DFT results

formula, case, method, remark, decadic logarithm of the reactive sticking coefficient at 300 °C in the absence of blocking by the layer
"C54-TiSi2(111) surface step Si2H6(a) → SiH3SiH2(a) + H(a) (Si-terminated, 10.3 CH3/nm² preadsorbed)", 1.36 nm² cell, harmonic transition-state theory on optB88-vdW//rev-vdW-DF2, "the same calculation in rev-vdW-DF2 missed its lab check on clean surfaces' barriers; the layer has a lower arrangement that the search missed; the surface itself rearranges; counts from the reactant's rearranged layer; may include a further rebuilding of the surface; the barrier may be too low, as DFT didn't follow the whole path", -19.2
reaction Ir(C2H4)2(Cp)* → Ir(cyclo[CCHCHCHCH])(C2H4)2* + H* on Ir(111) precovered with 1.9 (Cp) per nm², 1.61 nm² cell, harmonic transition-state theory on RPBE//rev-vdW-DF2, "the layer has a lower arrangement that the search missed; the barrier may be too high, as the path starts above the reactants' lowest state; any barrier to entering the layer is left out; may be too fast, as any rise to the separated fragments isn't counted", -14.5